First-principles data

According to r2SCAN meta-GGA, ScZr2Ni4Si4 (Immm) (remark: metallic, and in good metals electrons carry most of the heat) has a Pugh's ratio B/G of 1.55, a longitudinal sound velocity v$_{L}$ of 7.16 km/s, a v$_{t}$ of 4.21 km/s, an average sound speed v$_{avg}$ of 4.67 km/s, a θ$_{Debye}$ of 574 K and a minimum lattice thermal conductivity of 1.5 W/m-K.
At the r2SCAN meta-GGA level, Sr2Pd4Zn5 (Fmmm) (remark: metallic, and in good metals electrons carry most of the heat) shows a Pugh's ratio B/G of 2.39, a longitudinal sound velocity v$_{L}$ of 4.09 km/s, a v$_{t}$ of 2.12 km/s, an average sound speed v$_{avg}$ of 2.37 km/s, a θ$_{Debye}$ of 262 K and a minimum lattice thermal conductivity of 0.64 W/m-K.
According to r2SCAN meta-GGA, Hf$_{3}$Ni$_{2}$Zn$_{3}$ (P-62m, #189) (remark: metallic, and in good metals electrons carry most of the heat) has a Pugh's ratio B/G of 3.10, a longitudinal sound velocity v$_{L}$ of 4.20 km/s, a v$_{t}$ of 1.99 km/s, an average sound speed v$_{avg}$ of 2.24 km/s, a θ$_{Debye}$ of 264 K and a minimum lattice thermal conductivity of 0.71 W/m-K.
According to r2SCAN meta-GGA, Zr5TiCo6 (C2/m) (remark: metallic, and in good metals electrons carry most of the heat) has a Pugh's ratio B/G of 2.46, a longitudinal sound velocity v$_{L}$ of 5.27 km/s, a v$_{t}$ of 2.71 km/s, an average sound speed v$_{avg}$ of 3.03 km/s, a θ$_{Debye}$ of 360 K and a minimum lattice thermal conductivity of 0.95 W/m-K.
At the r2SCAN meta-GGA level, Ag$_{4}$ZnAl (Cmmm, #65) (remark: metallic, and in good metals electrons carry most of the heat) shows a Pugh's ratio B/G of 4.54, a longitudinal sound velocity v$_{L}$ of 3.95 km/s, a v$_{t}$ of 1.63 km/s, an average sound speed v$_{avg}$ of 1.85 km/s, a θ$_{Debye}$ of 217 K and a minimum lattice thermal conductivity of 0.63 W/m-K.
According to r2SCAN meta-GGA, francisite-type ErCu3O2(SeO3)2Cl has a Pugh's ratio B/G of 2.71, a longitudinal sound velocity v$_{L}$ of 5.14 km/s, a v$_{t}$ of 2.56 km/s, an average sound speed v$_{avg}$ of 2.87 km/s, a θ$_{Debye}$ of 357 K and a minimum lattice thermal conductivity of 1.0 W/m-K.
At the r2SCAN meta-GGA level, Cr$_{2}$SeS$_{2}$ (Immm, #71) shows a Pugh's ratio B/G of 1.64, a longitudinal sound velocity v$_{L}$ of 5.81 km/s, a v$_{t}$ of 3.36 km/s, an average sound speed v$_{avg}$ of 3.73 km/s, a θ$_{Debye}$ of 417 K and a minimum lattice thermal conductivity of 0.98 W/m-K.
According to r2SCAN meta-GGA, In7RhGeO8 (F-43m) has a Pugh's ratio B/G of 2.49, a longitudinal sound velocity v$_{L}$ of 5.30 km/s, a v$_{t}$ of 2.71 km/s, an average sound speed v$_{avg}$ of 3.03 km/s, a θ$_{Debye}$ of 363 K and a minimum lattice thermal conductivity of 0.97 W/m-K.
According to r2SCAN+U, ferric titanate (C2/c, #15) has a Pugh's ratio B/G of 2.31, a longitudinal sound velocity v$_{L}$ of 8.26 km/s, a v$_{t}$ of 4.33 km/s, an average sound speed v$_{avg}$ of 4.84 km/s, a θ$_{Debye}$ of 658 K and a minimum lattice thermal conductivity of 2.0 W/m-K.
According to r2SCAN+rVV10, Rb$_{2}$TcI$_{4}$Br$_{2}$ (C2/m, #12) has a Pugh's ratio B/G of 2.21, a longitudinal sound velocity v$_{L}$ of 2.28 km/s, a v$_{t}$ of 1.21 km/s, an average sound speed v$_{avg}$ of 1.36 km/s, a θ$_{Debye}$ of 121 K and a minimum lattice thermal conductivity of 0.24 W/m-K.
At the r2SCAN meta-GGA level, SrMgGa$_{2}$Al$_{2}$ (P-3m1, #164) (remark: metallic, and in good metals electrons carry most of the heat) shows a Pugh's ratio B/G of 1.77, a longitudinal sound velocity v$_{L}$ of 4.70 km/s, a v$_{t}$ of 2.67 km/s, an average sound speed v$_{avg}$ of 2.96 km/s, a θ$_{Debye}$ of 317 K and a minimum lattice thermal conductivity of 0.72 W/m-K.
According to r2SCAN meta-GGA, TbReB4 (Pbam) (remark: metallic, and in good metals electrons carry most of the heat) has a Pugh's ratio B/G of 1.17, a longitudinal sound velocity v$_{L}$ of 7.05 km/s, a v$_{t}$ of 4.46 km/s, an average sound speed v$_{avg}$ of 4.90 km/s, a θ$_{Debye}$ of 669 K and a minimum lattice thermal conductivity of 1.9 W/m-K.
According to r2SCAN meta-GGA, ZrTi2Sb3 (Pmc21) (remark: metallic, and in good metals electrons carry most of the heat) has a Pugh's ratio B/G of 1.85, a longitudinal sound velocity v$_{L}$ of 4.75 km/s, a v$_{t}$ of 2.66 km/s, an average sound speed v$_{avg}$ of 2.96 km/s, a θ$_{Debye}$ of 311 K and a minimum lattice thermal conductivity of 0.70 W/m-K.
At the r2SCAN meta-GGA level, Pd$_{2}$Sc$_{2}$O$_{7}$ (Fd-3m, #227) shows a Pugh's ratio B/G of 1.93, a longitudinal sound velocity v$_{L}$ of 7.93 km/s, a v$_{t}$ of 4.39 km/s, an average sound speed v$_{avg}$ of 4.89 km/s, a θ$_{Debye}$ of 660 K and a minimum lattice thermal conductivity of 1.9 W/m-K.
At the r2SCAN meta-GGA level, 3C-silicon carbide (F-43m, #216) shows a Pugh's ratio B/G of 1.12, a longitudinal sound velocity v$_{L}$ of 12.4 km/s, a v$_{t}$ of 7.94 km/s, an average sound speed v$_{avg}$ of 8.73 km/s, a θ$_{Debye}$ of 1193 K and a minimum lattice thermal conductivity of 3.3 W/m-K. As measured, it has a longitudinal speed of sound of 11.2 km/s (cubic) and a Debye temperature of 1200 K (3C, 300 K). As measured, SiC (P63mc) has a transverse speed of sound of 7.64 km/s (ceramic, pressureless sintered Enhanced Hexoloy, residual porosity, density 3.156 g/cm3, ultrasonic).
According to r2SCAN meta-GGA, chalcopyrite TlCuS$_{2}$ has a Pugh's ratio B/G of 2.76, a longitudinal sound velocity v$_{L}$ of 3.93 km/s, a v$_{t}$ of 1.94 km/s, an average sound speed v$_{avg}$ of 2.18 km/s, a θ$_{Debye}$ of 231 K and a minimum lattice thermal conductivity of 0.55 W/m-K.